When CdCuZnTe3 in No. 44 (uniaxial strain ∥ [010]: +0.5%) is calculated with PET-MAD-S 1.6 (machine-learned potential), the strain energy E_s is 0.091 meV/atom and the uniaxial stress (tension positive) is 0.200 GPa.